Calculations on an isolated Fe impurity in Hf<sub>4</sub>TaN<sub>4</sub> [I4/m] with PBEsol yield a solution energy of Fe of 1.97 eV, a ΔH<sub>sol</sub>(Fe) at saturation of 2.42 eV and a change in supercell volume due to one Fe atom of -2.7 Å³. With r2SCAN, we obtain for an isolated Fe impurity in MgZr<sub>3</sub>N<sub>4</sub> [I4/mmm] a solution energy of Fe of 0.79 eV, a ΔH<sub>sol</sub>(Fe) at saturation of 0.79 eV and a change in supercell volume due to one Fe atom of -0.7 Å³. Calculations on a dilute Fe solute in Zr3AlC [Cmcm] with PBEsol yield a solution energy of Fe of 0.43 eV, a ΔH<sub>sol</sub>(Fe) at saturation of 0.84 eV and a change in supercell volume due to one Fe atom of -7.6 Å³. Calculations on an isolated Fe impurity in Y<sub>2</sub>CuGe<sub>3</sub> [Fmmm] with r2SCAN yield a solution energy of Fe of 0.39 eV, a ΔH<sub>sol</sub>(Fe) at saturation of 0.54 eV and a change in supercell volume due to one Fe atom of 2.8 Å³. With r2SCAN, we obtain for a dilute Fe solute in TiW3 [Fm-3m] a solution energy of Fe of 0.29 eV, a ΔH<sub>sol</sub>(Fe) at saturation of 0.74 eV and a change in supercell volume due to one Fe atom of -3.9 Å³. Calculations on a dilute Fe solute in ScHf6N8 [Fm-3m] with r2SCAN yield a solution energy of Fe of 1.16 eV, a ΔH<sub>sol</sub>(Fe) at saturation of 1.16 eV and a change in supercell volume due to one Fe atom of -5.8 Å³. With r2SCAN, we obtain for an isolated Fe impurity in NiPdSi<sub>2</sub> [Pmc2<sub>1</sub>] a solution energy of Fe of -0.43 eV, a ΔH<sub>sol</sub>(Fe) at saturation of 0.24 eV and a change in supercell volume due to one Fe atom of -1.0 Å³. Calculations on an isolated Fe impurity in V<sub>8</sub>GaC<sub>4</sub> [C2/m] with r2SCAN yield a solution energy of Fe of 0.38 eV, a ΔH<sub>sol</sub>(Fe) at saturation of 0.43 eV and a change in supercell volume due to one Fe atom of -1.4 Å³. With r2SCAN, we obtain for an isolated Fe impurity in orthorhombic IrSi a solution energy of Fe of 0.01 eV, a ΔH<sub>sol</sub>(Fe) at saturation of 0.10 eV, a change in supercell volume due to one Fe atom of -1.4 Å³ and a solute–vacancy binding energy of iron of -0.28 eV. With PBEsol, we obtain for a dilute Fe solute in ScHf4N4 [I4/m] a solution energy of Fe of 2.43 eV, a ΔH<sub>sol</sub>(Fe) at saturation of 2.94 eV and a change in supercell volume due to one Fe atom of -4.3 Å³. Calculations on a dilute Fe solute in Co3N [P6322] with r2SCAN yield a solution energy of Fe of -0.20 eV, a ΔH<sub>sol</sub>(Fe) at saturation of 0.24 eV and a change in supercell volume due to one Fe atom of 0.7 Å³. With r2SCAN, we obtain for an isolated Fe impurity in MnGe<sub>2</sub> [I4/mcm] a solution energy of Fe of -0.34 eV, a ΔH<sub>sol</sub>(Fe) at saturation of -0.12 eV and a change in supercell volume due to one Fe atom of 1.1 Å³.